First-principles data

DFT-HSE06 gives an oxygen divacancy (v_O–v_O) in bixbyite Y2O3 (charge -1, spin 1/2, about C2 symmetry, nucleus: Y with 4 O at 2.31 to 2.34 Å, with the most spin) (remark: hardly checked against measurements for such a metal; the orbital term is left out, and may be large; the isotropic part lacks core polarization) a ⁸⁹Y HFC principal value (smallest in magnitude) of -15.1 MHz, a ⁸⁹Y hyperfine A-tensor eigenvalue of second-largest magnitude of -18.6 MHz and a largest-magnitude principal value of the ⁸⁹Y hyperfine tensor of -29.6 MHz.